Computed values

Within PET-MAD-S 1.6 (machine-learned potential), trigonal Ba3TiSn2O9 in P-3m1 (remark: without LO-TO splitting) is found to have a maximum zone-center phonon frequency (no LO-TO splitting) of 746 cm-1. monoclinic HfZrS3Se in Pm (-2% uniaxial strain along [001]) was studied in PET-OMat-S+D3(BJ) (machine-learned potential) (remark: without LO-TO splitting), where its maximum zone-center phonon frequency (no LO-TO splitting) equals 323 cm-1.